Compound  Symmetry  Method  Result
ordered RhGa₀.₅Al₀.₅  Pmma, No. 51  DFT-r2SCAN  unscreened intraband plasma energy 4.80 eV; smallest principal value of unscreened ħω_p 4.62 eV; lowest-energy plasmon 19.64 eV; solar absorptance of an opaque sample 48 %; T_lum (film thickness 10 nm) 33 %; hyperbolic bandwidth 0.00 eV
Ni3Zn  Pm-3m  DFT-r2SCAN  unscreened intraband plasma energy 5.52 eV; lowest-energy plasmon 11.00 eV; negative of the ratio of the real to the imaginary part of the permittivity at 633 nm 0.58; solar absorptance of an opaque sample 30 %; T_lum (film thickness 10 nm) 24 %; average interband ε₂ between 800 and 2500 nm 51
La₂CuN  Cmcm, No. 63  DFT-r2SCAN  unscreened intraband plasma energy 3.63 eV; smallest principal value of unscreened ħω_p 1.79 eV; lowest-energy plasmon 11.70 eV; solar absorptance of an opaque sample 52 %; T_lum (film thickness 10 nm) 39 %; hyperbolic bandwidth 0.00 eV
MgPd₆Sb₂  C2/m, No. 12  DFT-r2SCAN  unscreened intraband plasma energy 5.09 eV; smallest principal value of unscreened ħω_p 4.46 eV; negative of the ratio of the real to the imaginary part of the permittivity at 633 nm 0.44; solar absorptance of an opaque sample 38 %; T_lum (film thickness 10 nm) 36 %; hyperbolic bandwidth 0.00 eV
Nb₃Mo₃Si₂  R32, No. 155  DFT-r2SCAN  unscreened intraband plasma energy 3.25 eV; lowest-energy plasmon 20.89 eV; solar absorptance of an opaque sample 38 %; T_lum (film thickness 10 nm) 13 %; hyperbolic bandwidth 0.00 eV; average interband ε₂ between 800 and 2500 nm 57
Ru₂PdAl₃  P4/mmm, No. 123  DFT-r2SCAN  unscreened intraband plasma energy 5.43 eV; smallest principal value of unscreened ħω_p 3.95 eV; solar absorptance of an opaque sample 43 %; T_lum (film thickness 10 nm) 37 %; average interband ε₂ between 800 and 2500 nm 24
Y₂ZrAlN  P4/mmm, No. 123  DFT-r2SCAN  unscreened intraband plasma energy 3.96 eV; smallest principal value of unscreened ħω_p 3.78 eV; lowest-energy plasmon 14.15 eV; solar absorptance of an opaque sample 49 %; T_lum (film thickness 10 nm) 19 %; hyperbolic bandwidth 0.00 eV
V₂Rh₃Pd  Cmmm, No. 65  DFT-r2SCAN  unscreened intraband plasma energy 4.44 eV; smallest principal value of unscreened ħω_p 3.84 eV; lowest-energy plasmon 9.44 eV; negative of the ratio of the real to the imaginary part of the permittivity at 633 nm 0.27; solar absorptance of an opaque sample 30 %; T_lum (film thickness 10 nm) 9 %
Pt8B2P  C2/m  DFT-r2SCAN  unscreened intraband plasma energy 3.94 eV; smallest principal value of unscreened ħω_p 3.46 eV; lowest-energy plasmon 21.63 eV; solar absorptance of an opaque sample 40 %; T_lum (film thickness 10 nm) 20 %; hyperbolic bandwidth 0.00 eV
Sc3TiN4  Cmmm  DFT-r2SCAN  unscreened intraband plasma energy 4.69 eV; lowest-energy plasmon 1.57 eV; transparency window width above the plasmon energy 0.61 eV; solar absorptance of an opaque sample 57 %; T_lum (film thickness 10 nm) 75 %; hyperbolic bandwidth 0.00 eV
Sr₂PdPtN₂  Pmmm, No. 47  DFT-r2SCAN  unscreened intraband plasma energy 4.42 eV; smallest principal value of unscreened ħω_p 0.76 eV; lowest-energy plasmon 12.20 eV; solar absorptance of an opaque sample 52 %; T_lum (film thickness 10 nm) 67 %; hyperbolic bandwidth 1.04 eV
ScPdPt6  P4/mmm  DFT-r2SCAN  unscreened intraband plasma energy 5.23 eV; smallest principal value of unscreened ħω_p 4.39 eV; negative of the ratio of the real to the imaginary part of the permittivity at 633 nm 0.21; solar absorptance of an opaque sample 30 %; T_lum (film thickness 10 nm) 16 %; hyperbolic bandwidth 0.00 eV
V₄CuGaC₂  P6̄m2, No. 187  DFT-r2SCAN  unscreened intraband plasma energy 2.95 eV; smallest principal value of unscreened ħω_p 1.90 eV; lowest-energy plasmon 13.39 eV; solar absorptance of an opaque sample 44 %; T_lum (film thickness 10 nm) 23 %; hyperbolic bandwidth 0.00 eV
Au₃Bi  Pmmn, No. 59  DFT-r2SCAN  unscreened intraband plasma energy 5.58 eV; smallest principal value of unscreened ħω_p 5.14 eV; lowest-energy plasmon 10.98 eV; negative of the ratio of the real to the imaginary part of the permittivity at 633 nm 0.33; solar absorptance of an opaque sample 33 %; T_lum (film thickness 10 nm) 20 %
La3Ni7Ag2  R-3m  DFT-r2SCAN  unscreened intraband plasma energy 2.67 eV; smallest principal value of unscreened ħω_p 2.26 eV; lowest-energy plasmon 9.56 eV; negative of the ratio of the real to the imaginary part of the permittivity at 633 nm 0.11; solar absorptance of an opaque sample 40 %; T_lum (film thickness 10 nm) 22 %
Ga7Al5  C2/m  DFT-r2SCAN  unscreened intraband plasma energy 10.45 eV; smallest principal value of unscreened ħω_p 10.12 eV; lowest-energy plasmon 14.46 eV; negative of the ratio of the real to the imaginary part of the permittivity at 633 nm 4.5; solar absorptance of an opaque sample 5 %; T_lum (film thickness 10 nm) 8 %